DFT results

crystal  space group  theory  remark  result
GeNb2O6  C2/c  r2SCAN with spin–orbit coupling  -  undoped Seebeck coefficient α at 900 K (scattering rate ∝ DOS) 512 uV/K
tetragonal O₅Se₂Ti₂Y₂  I4/mmm, no. 139  r2SCAN with spin–orbit coupling  The undoped crystal's own electrons and holes change the coefficient by 10 μV/K or more up to 10¹⁹ per cm³ at 600 K and up to 10²⁰ at 900 K, and the second set's often at heavier doping and lower temperature too. Those values, of which some even have their sign reversed, hang on the gap, and on giving electrons and holes the same relaxation time. r2SCAN usually makes a gap too narrow. HSE06 gives these bands a gap of 1.13 eV  undoped Seebeck coefficient α at 900 K (scattering rate ∝ DOS) 3 uV/K
monoclinic Ge₄S₆Si  Cc, no. 9  HSE06 with spin–orbit coupling  -  undoped Seebeck coefficient α at 900 K (scattering rate ∝ DOS) -592 uV/K
MgCd4Te5  I-4m2  r2SCAN with spin–orbit coupling  -  undoped Seebeck coefficient α at 600 K (scattering rate ∝ DOS) -1057 uV/K
CuAu-type copper indium diselenide  -  HSE06 with spin–orbit coupling  -  undoped Seebeck coefficient α at 600 K (scattering rate ∝ DOS) -516 uV/K; undoped Seebeck coefficient α at 900 K (scattering rate ∝ DOS) -334 uV/K
Sr2Ag2ZrS5  C2/m  HSE06 with spin–orbit coupling  -  undoped Seebeck coefficient α at 600 K (scattering rate ∝ DOS) 16 uV/K
monoclinic BaRh₂Si₉  C2/c, no. 15  r2SCAN with spin–orbit coupling  The undoped crystal's own electrons and holes change the coefficient by 10 μV/K or more up to 10¹⁹ per cm³ at 300 K, up to 10²⁰ at 600 K and up to 10²⁰ at 900 K, and the second set's often at heavier doping and lower temperature too. Those values hang on the gap, and on giving electrons and holes the same relaxation time. HSE06 gives these bands a gap of 0.33 eV  undoped Seebeck coefficient α at 600 K (scattering rate ∝ DOS) 4 uV/K
BaMg5Sb4  P-3m1  HSE06 with spin–orbit coupling  -  undoped Seebeck coefficient α at 300 K (scattering rate ∝ DOS) 651 uV/K; undoped Seebeck coefficient α at 900 K (scattering rate ∝ DOS) 33 uV/K
orthorhombic AsBiS₃  Pnma, no. 62  HSE06 with spin–orbit coupling  -  undoped Seebeck coefficient α at 600 K (scattering rate ∝ DOS) -1006 uV/K
monoclinic Ba₂PSbZn  P2₁/m, no. 11  r2SCAN with spin–orbit coupling  The undoped crystal's own electrons and holes change the coefficient by 10 μV/K or more up to 10¹⁸ per cm³ at 600 K and up to 10¹⁹ at 900 K, and the second set's often at heavier doping and lower temperature too. Those values hang on the gap, and on giving electrons and holes the same relaxation time. r2SCAN usually makes a gap too narrow. HSE06 gives these bands a gap of 0.92 eV  undoped Seebeck coefficient α at 300 K (scattering rate ∝ DOS) 1009 uV/K
α-tin tungstate  -  HSE06 with spin–orbit coupling  -  undoped Seebeck coefficient α at 900 K (scattering rate ∝ DOS) -783 uV/K
monoclinic AlAsS₃  C2/m, no. 12  HSE06 with spin–orbit coupling  -  undoped Seebeck coefficient α at 900 K (scattering rate ∝ DOS) -978 uV/K
cubic magnesium plumbide  Fm3̄m, no. 225  HSE06 with spin–orbit coupling  -  undoped Seebeck coefficient α at 300 K (scattering rate ∝ DOS) 21 uV/K; undoped Seebeck coefficient α at 600 K (scattering rate ∝ DOS) 28 uV/K; undoped Seebeck coefficient α at 900 K (scattering rate ∝ DOS) 22 uV/K
SiAs4Te7  P-3m1  r2SCAN with spin–orbit coupling  The undoped crystal's own electrons and holes change the coefficient by 10 μV/K or more up to 10¹⁹ per cm³ at 300 K, up to 10²⁰ at 600 K and up to 10²⁰ at 900 K, and the second set's often at heavier doping and lower temperature too. Those values, of which some even have their sign reversed, hang on the gap, and on giving electrons and holes the same relaxation time. r2SCAN usually makes a gap too narrow. HSE06 gives these bands a gap of 0.17 eV  undoped Seebeck coefficient α at 300 K (scattering rate ∝ DOS) -31 uV/K; undoped Seebeck coefficient α at 600 K (scattering rate ∝ DOS) -19 uV/K; undoped Seebeck coefficient α at 900 K (scattering rate ∝ DOS) -26 uV/K